CdSe2O5 (Pbcn) by r2SCAN+rVV10 -> net magnetization 0.00 μB per atom
Pd5As (C2/m) by r²SCAN -> net magnetization 0.00 μB per atom
YTh2N2 (P-3m1) by r²SCAN -> net magnetization 0.18 μB per atom
Ca8Cd7As6Se6 (Pm) by r2SCAN+rVV10 -> net magnetization 0.00 μB per atom